Simulation summary

crystal	space group	theory	calculated energy band gap [eV]
monoclinic Rb₂K₄Mg₃Si₃Te₆Se₆	No. 5	HSE	2.76
monoclinic CaTiSiO₅	No. 15	HSE	4.73